Ti6Al2C (space group P-3m1) was studied in r2SCAN, where its average surface energy of the equilibrium crystal shape equals 2.00 J m-2, its area fraction of the dominant facet family in the Wulff shape equals 31.7 %, its flatness of the crystal's equilibrium form equals 1, its elongation of the Wulff polyhedron equals 1.06, its particle sphericity from the Wulff construction equals 0.94 and its E_f of a 5 nm nanoparticle equals -0.230 eV/atom.
Ti2VO5 (space group C2/c) was studied in r2SCAN+U+rVV10, where its net magnetic moment μ equals 0.00 Bohr magnetons per atom.
Within r2SCAN, Pd13Hg3 (space group I4/mmm) is found to have a formation energy of -0.12 eV/atom.
Within r2SCAN, Be26PdSe27 (110) (space group F-43m) is found to have an ionisation energy of 5.97 eV.
Within r2SCAN+rVV10, ordered Mg0.5Hg0.5SnP2 (space group I-4) is found to have an elongation of the Wulff polyhedron of 1.06, a flatness of the crystal's equilibrium form of 1, an area fraction of the dominant facet family in the Wulff shape of 30 %, an average surface energy of the equilibrium crystal shape of 0.83 J m-2, an E_f of a 5 nm nanoparticle of -0.043 eV/atom and a particle sphericity from the Wulff construction of 0.96.
Within r2SCAN+U, PbMg4Fe3P16O48 (space group P-1) (remark: the magnetic order is undecided) is found to have a maximum on-site magnetic moment of 3.51 Bohr magnetons, a magnetization of 0.05 T and a ferromagnetic stabilization energy relative to the lowest competing magnetic order of -1 meV per magnetic atom.
Within HSE06, Ag2MgSiSe4 (space group I-42m) is found to have a calculated E_gap of 1.79 eV.
When ZnO (P63mc) is measured, the electron mobility is 200 cm²/(V s) (zincite, lattice mobility). zinc oxide (temperature: 300, carriers: electrons, doping: 19) was studied in AMSET in r2SCAN, where its electron mobility at 300 K (AMSET) equals 368 cm² V⁻¹ s⁻¹, its thermoelectric power from AMSET for 10¹⁹ electrons/cm³ at 300 K equals -104 μV K⁻¹ and its peak n-type thermoelectric power factor S²σ at 300 K from AMSET equals 3.7 μW/(cm K²).
Within r2SCAN, Mn2CoAl (110) (space group F-43m) is found to have a r2SCAN-calculated fluorine adsorption energy ΔE_F of -1.242 eV.
Ag2HgGeTe3S (space group Cm) was studied in r2SCAN+rVV10, where its volume equals 29.0 A^3/atom.
Within HSE06, SrAu2SiSe4 (space group I222) is found to have a calculated minimum direct band gap of 1.73 eV and a calculated fundamental gap including spin–orbit effects of 1.30 eV.
Within r2SCAN+rVV10, AgCdGaTe3 (105) (space group I-42d) (remark: perhaps lowered by a distortion) is found to have a surface energy per unit area of 0.42 J m-2.
Within r2SCAN, CaYMg6 (010) (space group Amm2) is found to have a surface energy per unit area of 0.83 J m-2.
Within r2SCAN+rVV10, Y4Ni3Bi8 (space group P-4m2) is found to have a volume of 25.1 A^3/atom.
Zr2GeTe (space group R3m) was studied in r2SCAN+rVV10, where its shear modulus equals 61 GPa and its modulus of elasticity in tension equals 153 GPa.
A dilute O impurity in ZrTa3C4 (space group I4/mmm) was studied in r2SCAN, where its C-site substitutional solution enthalpy of O equals -3.50 eV, its C-site substitutional solution enthalpy of O at solute saturation equals 1.18 eV and its ΔV per O-for-C substitution equals 1.0 Å³.
NiPt3Si4 (space group P21/m) was studied in LDA, where its compression modulus equals 203 GPa.
Within r2SCAN, the (100) surface of WZn3 (space group Pm-3m) is found to have a work function of 4.46 eV.
YMgIn (space group P-62m) was studied in r2SCAN, where its net magnetic moment μ equals 0.00 Bohr magnetons per atom.
Zn2InSbO6 (space group R3) was studied in HSE06, where its calculated E_gap equals 3.15 eV.
Al5Se8 (space group F-43m) was studied in r2SCAN+rVV10, where its mass density equals 4.53 g cm⁻³, its E_compound − E_competing phases equals 68 meV/atom, its cohesive energy equals 3.99 eV/atom and its total density of states (TDOS) at E_F equals 0.59 per eV per atom.
Within r2SCAN, against HSE06's band edges, the point defect P_{i} in Sr4Ti3O10 (space group I4/mmm) is found to have a donor ionization energy of 0.38 eV, an acceptor level above the VBM of 2.98 eV and a deepest defect level measured from the nearest band edge of 0.38 eV.
Nb3AsSe3 (space group P63/m) was studied in r2SCAN, where its elongation of the Wulff polyhedron equals 1.02, its flatness of the crystal's equilibrium form equals 1, its average surface energy of the equilibrium crystal shape equals 0.78 J m-2, its E_f of a 5 nm nanoparticle equals -0.827 eV/atom and its particle sphericity from the Wulff construction equals 0.92.
Within r2SCAN, NaSrYWO6 (110) (space group F-43m) is found to have a surface energy per unit area of 1.24 J m-2.